Simulation summary

## Y2Au2Zn15 (R-3m), (10-11) facet, sites: 1
RPA, on RPBE's structures results
adsorption energy of O in the RPA: -1.40 eV

## pyrite-type palladium diarsenide, (100) facet, sites: 1
RPA, on RPBE's structures results
adsorption energy of O in the RPA: 1.28 eV

## Pd6PtCu (Fm-3m), (111) facet, sites: 1
RPA, on RPBE's structures results
adsorption energy of O in the RPA: 0.94 eV

## FeAl (P4/mmm), (110) surface, sites: 1
RPA, on RPBE's structures results
adsorption energy of O in the RPA: -1.00 eV